Simulation summary

[PBEsol on r²SCAN geometries] MIM structure with a monoclinic ZrO2(010) dielectric, TiN(001) electrodes and 5.5 × 10¹⁴ cm⁻² of excess O, model's 50 Zr atoms bonded to seven O in the monoclinic ZrO2(010) in a stack (remark: atoms' shifts narrowly missed their lab check; one small model of the interface; the shift's zero is unsure by a few tenths of an eV): average initial-state Zr 3d BE shift vs. the mean BE in m-ZrO2(010) at 3–5.5 Å from the metal = 0.08 eV, lower end of the range of initial-state Zr 3d binding-energy shifts, relative to the line averaged over the region of monoclinic ZrO2(010) lying 3 to 5.5 Å from the metal = -0.14 eV, maximum initial-state Zr 3d core-level shift relative to the mean line in monoclinic ZrO2(010) at 3 to 5.5 Å from the metal = 0.55 eV
[PBEsol on r²SCAN geometries] TiN(111)/o-Hf0.5Zr0.5O2/TiN(111) capacitor with 5.6 excess O atoms/nm², model's 28 Zr atoms bonded to seven O in the orthorhombic Hf0.5Zr0.5O2 in a stack (remark: atoms' shifts narrowly missed their lab check; one small model of the interface; the oxide has a head-to-head domain wall; the shift's zero is unsure by a few tenths of an eV): mean initial-state Zr 3d binding-energy shift (relative to the mean line 3 to 5.5 Å from the metal in the orthorhombic Hf0.5Zr0.5O2) = -0.07 eV, lowest initial-state Zr 3d binding-energy shift (relative to the mean line 3 to 5.5 Å from the metal in the orthorhombic Hf0.5Zr0.5O2) = -0.50 eV, highest initial-state Zr 3d binding-energy shift (relative to the mean line 3 to 5.5 Å from the metal in the orthorhombic Hf0.5Zr0.5O2) = 0.12 eV